First-principles data

When the reaction [C5H13O2Si]* + Ru(tmm)(CO)3 → [C5H13O2Si]Ru(tmm)(CO)2* + CO (Ru(tmm)(CO)3 = tricarbonyl(trimethylenemethane)ruthenium) at a full inhibitor layer of trimethoxy(propyl)silane (bound by Si(nPr)(OMe)3 + H* → SiC5H13O2* + CH4O; 2.8 per nm²) on a-SiO2 (4.1 OH/nm²) (1.45 nm² supercell, gas pressure 10 Pa) is calculated with transition-state theory on HSE06-D3(BJ)//r²SCAN+rVV10 (remark: not checked against measurements; an unconfirmed saddle; one patch of a glass that a learned potential made; the separated products may be too high; the slab has a lower form; with estimated vibrations), the log10 of the site-normalized net reaction rate in s⁻¹ at 150 °C, with competing channels neglected is -18.2, the log10 of the site-normalized net reaction rate in s⁻¹ at 250 °C, with competing channels neglected is -15.0 and the log10 of the site-normalized net reaction rate in s⁻¹ at 350 °C, with competing channels neglected is -12.9.